Calculated properties

Within r2SCAN+rVV10, HfCl4 adsorbed on a full inhibitor layer of butylphosphonic acid (bound by BuPO3H2 → PC4H10O3* + ½ H2; 5.4 per nm²) on bare Cu(111) (1.48 nm² cell) is found to have a shortest hafnium–hydrogen distance, from the molecule to an inhibitor of 2.98 Å, a height of the precursor's Hf relative to the undisturbed layer's topmost non-H atom of 3.2 Å and a net charge of the adsorbed molecule by Bader charge analysis of 0.00 e.
Tetrakis(tert-butoxo)hafnium adsorbed on a full inhibitor layer of butylphosphonic acid (bound by BuPO3H2 → PC4H10O3* + ½ H2; 5.4 per nm²) on bare W(110) (1.48 nm² cell) was studied in r2SCAN+rVV10, where its shortest hafnium–hydrogen distance, from the molecule to an inhibitor equals 3.34 Å, its height of the precursor's Hf relative to the undisturbed layer's topmost non-H atom equals 2.9 Å and its net charge of the adsorbed molecule by Bader charge analysis equals 0.02 e.